Computed values

formula	space group	system	theory	result	measured
tetragonal TlKSe$_{2}$	I4/mcm	-	r²SCAN	density ρ 5.63 g/cm^3; ΔE vs. competing phases -38 meV per atom; crystal binding energy relative to isolated atoms 2.80 eV/atom	-
orthorhombic K$_{2}$GeAs$_{2}$	Ibam	-	GGA-PBE	density ρ 3.13 g/cm^3; ΔE vs. competing phases -27 meV per atom; crystal binding energy relative to isolated atoms 2.69 eV/atom	-
orthorhombic OsV$_{3}$B$_{4}$	Pmm2	-	GGA-PBE	compression modulus 289 GPa	-
tetragonal Ta$_{3}$Eu$_{2}$KO$_{10}$	P4/mmm	-	r²SCAN	mean atomic volume 15 Å3/atom	-
orthorhombic Bi$_{3}$O$_{2}$NBr$_{2}$	Imm2	-	r²SCAN+rVV10	mean atomic volume 21 Å3/atom	-
cubic Sn$_{6}$Ni$_{7}$Hf$_{4}$	Im$\bar{3}$m	-	GGA-PBE	net spin moment 0.0 μ_B/atom	-
rhombohedral HgPdFe$_{2}$Sc$_{4}$	R$\bar{3}$m	-	r²SCAN	maximum on-site magnetic moment 1.99 Bohr magnetons; saturation magnetization 0.00 T; abs(P(E$_{F}$)) 0.0 %; energy of the lowest non-ferromagnetic order relative to the ferromagnetic state -8 meV per magnetic atom	-
orthorhombic FeHg$_{4}$Se$_{5}$	Imm2	-	r²SCAN	net spin moment 0.0 μ_B/atom	-
cubic Si$_{3}$B$_{4}$O$_{12}$	P$\bar{4}$3m	-	GGA-PBE	mean atomic volume 19 Å3/atom	-
tetragonal ZnCuZr	P4$_{1}$22	-	r²SCAN	mean atomic volume 16 Å3/atom	-
CuC2S2	C2/m	-	r²SCAN+rVV10	mean atomic volume 15 Å3/atom	-
monoclinic Be$_{2}$RbF$_{5}$	C2	-	r²SCAN	E$_{form}$ -3.4 eV/atom	-
CuS	F-43m	-	r²SCAN	density ρ 4.61 g/cm^3; crystal binding energy relative to isolated atoms 3.70 eV/atom; DOS at the Fermi level 0.824 per eV per atom	CuS (P63/mmc): density 4.68 g/cm³, cohesive energy 670.2 kJ/mol (298 K)
orthorhombic Al$_{3}$FeZr$_{2}$	Pmna	transition: Néel	PBE force theorem	θ$_{CW}$ (magnetic force theorem) -172 K; energy width of the spin-wave dispersion within the force-theorem approach 118 meV; spin-wave velocity c from force-theorem calculations 32.3 km s⁻¹	-
monoclinic Rb$_{3}$Fe$_{2}$O$_{7}$P	Cm	-	GGA-PBE	theoretical smallest direct gap 1.80 eV	-
trigonal Lu$_{3}$Rb$_{3}$Te$_{2}$S$_{4}$	P$\bar{3}$m1	temperature: 300	Boltzmann equation in PET-MAD (on a structure that the potential relaxed and DFT didn't)	average phonon thermal conductivity at 300 K from Boltzmann transport with an ML potential 2.40 W/m·K; lattice thermal conductivity along the most conductive direction at 300 K from the Boltzmann transport equation with a machine-learned potential 3.10 W/m·K; phonon thermal conductivity κ$_{ph}$ in the direction where it is lowest, from the Boltzmann equation with an ML potential at 300 K 1.10 W/m·K; κ$_{ph}$ anisotropy ratio (max/min, 300 K, MLFF + BTE) 2.91; average isotopically pure lattice thermal conductivity at 300 K (BTE, machine-learning potential) 2.50 W/m·K; mode-averaged relative phonon linewidth ⟨Γ/ω⟩ (MLFF + BTE, 300 K) 2.0 %	-